First-principles data

[HSE06] cubic In1 S4 Se4 Ta4 (F-43m, cubic) (remark: doubtful: it includes the strain energy of another functional's geometry): energy of formation = -1.0 eV/atom
[PBEsol0] rhombohedral Hf1 O6 Sr4 (R-3c, rhombohedral): theoretical widest gap near the Fermi level = 5.981 eV, theoretical gap between filled and empty levels = 5.981 eV